First-principles data

When a sheet of tin selenide is calculated with HSE06@PBE, the electron affinity is 3.2 eV.
We ran GGA-PBE on NaLi3H4 (Pmmm) (+0.75% biaxial strain in the (100) plane) and found that its lattice constant a is 2.975 Å, its lattice constant b is 4.304 Å, its lattice constant c is 6.097 Å, its density is 1.018 g/cm³, its mean distance to the nearest neighbour is 2.061 Å and its shortest distance from Li to its first shell of neighbours is 2.003 Å.
When ZrMoIr2Si2 (Pmc21) (at 4 GPa) is calculated with GGA-PBEsol, the density of states within about 0.4 eV of the Fermi level is 0.487 states/eV per atom.
We ran PET-MAD-S 1.6 (machine-learned potential) on lithium zinc nitride (P4̄3m) and found that its shear modulus (Hill average) is 77.17 GPa, its Young's modulus (Hill average) is 186.8 GPa, its highest zone-centre vibration of the computed cell is 555.8 cm⁻¹, its energy relative to the F-43m order is 61.90 meV/atom, its Poisson's ratio (Hill average) is 0.211 and its longitudinal speed of sound in a polycrystal is 6.642 km/s.